CoV2Se4 [C2/m, monoclinic] by r²SCAN -> mass density 6.727 g/cc, mean nearest-neighbour (NN) spacing 2.415 angstrom, avg. distance from Co to its 6 NNs 2.441 angstrom
Ba2Sr2Ga12Al3In [I4mm, tetragonal] by r²SCAN -> mass density 5.483 g/cc, mean nearest-neighbour (NN) spacing 2.790 angstrom, a-axis lattice constant 6.420 angstrom, cell length c 21.79 angstrom, avg. distance from Al to its 5 NNs 2.631 angstrom, avg. distance from In to its 5 NNs 2.783 angstrom